DFT results

| formula | symmetry | theory | formation energy [eV/atom] |
|---|---|---|---|
| YGe | Pnma, no. 62 | DFT-r2SCAN | -0.97 |
| ScPt4 | Imma | DFT-r2SCAN | -0.85 |